At the rVV10 level, the ruthenium cobalt nickel silicide RuCo$_{2}$Ni$_{2}$Si$_{10}$ (I4/mmm) shows a density of states within about 0.4 eV of the Fermi level of 0.309 states/eV per atom.